DFT results

rutile SnO2 (space group P42/mnm), Cr on Sn's site, net spin 2 μB at charge +2 and 1 μB at charge +1 by DFT-HSE06 (remark: the spin is unsure) => (+/2+) charge transition level above the VBM 0.30 eV, (+/2+) charge transition level below the CBM 2.57 eV
diffusion of the Si self-interstitial along the coincidence interface of tetragonal MoSi2(110) with bcc Ta(110), 3:7 lattice match, 24.7° rotation, strains of 1.4% and -3.1% in Ta by DFT-r2SCAN (remark: this method missed its lab check; an idealized interface) => migration barrier in the easiest direction minus the bulk's, plus the segregation energy -2.56 eV
P diffusion along the fcc Ir Σ3[1-10](111) STGB by DFT-r2SCAN (remark: this method missed its lab check) => E_m of the substitutional P–Ir vacancy pair along [1-10] 1.58 eV, E_m of the substitutional P–Ir vacancy pair along [11-2] 1.58 eV
beta-Ga2O3 (space group C2/m), Br-for-O substitution, 3-fold O site (2 Ga_oct neighbors), q = +1, no phonon-carrier scattering, n_def = 1e20 cm⁻³, isotropic average by r2SCAN + T-matrix and Boltzmann transport (remark: this method missed its lab check on dopants that give free carriers; the defect's scattering is probably a little low) => lattice thermal conductivity κ_L at 200 K 23.2 W/(m K), lattice thermal conductivity κ_L at 400 K 11.5 W/(m K), lattice thermal conductivity κ_L at 600 K 7.77 W/(m K)
amorphous Si2N2O slab with 1.7 NH2/nm², 3.4 OH/nm² and 3.4 NH/nm² on its surface, surface N atom (bonded to 3 H and Si; donating an H bond to Cl, donating an H bond to N; 0.5 Å below the adsorbate-free surface's top heavy atom) beside intact adsorbed BCl3, adsorbed at a surface density of 0.85 × 10¹⁴ per cm² by r2SCAN ΔSCF on r2SCAN+rVV10 geometries (remark: its lab check passed, but had no case like this; one small patch, and a learned potential made the glass; the surface is metastable, as it has a lower form; a bond of the surface opens) => N 1s core ionization energy (relative to the vacuum level of the surface with no adsorbate, calibrated using one experimental peak) 406.28 eV, ΔBE(N 1s) vs. the substrate peak 4.08 eV, initial-state component of the N 1s binding energy shift with respect to the substrate line 3.17 eV, final-state contribution to the N 1s core-level shift relative to the substrate peak 0.91 eV
SiO2 on Si(001) under 1.5% biaxial compression, O atom (bonded to 2 Si at 1.61 to 1.67 Å with an angle of 135°; 3.3 Å from the defect's centre; 0.8 Å into the amorphous SiO2 from the interface) at a Si dangling bond (backed by three Si) (charge -1; 0.5 Å into the Si from the interface) in a stack by DFT-HSE06 (remark: one small model of the interface) => O IAO charge (ground state) -0.90 e
zirconium impurity at the CSL Σ3 (111)[1-10] symmetric tilt boundary in face-centred cubic aluminum, 0.83 nm² per solute atom by DFT-r2SCAN (remark: not checked against measurements; may depend on the cell's size) => FS segregation energy with the solute in its most stable site on either fracture surface, substitutional site in bulk Al as zero (negative = bound) 0.00 eV
Al7BN8 (space group Cm), Ar interstitial, chemically ordered alloy by DFT-HSE06 => nearest-neighbour distance d_NN of Ar (neighbour: Al), charge +4 2.35 angstrom, nearest-neighbour distance d_NN of Ar (neighbour: B), charge 0 1.88 angstrom, nearest-neighbour distance d_NN of Ar (neighbour: B), charge -1 1.98 angstrom, nearest-neighbour distance d_NN of Ar (neighbour: B), charge -2 2.02 angstrom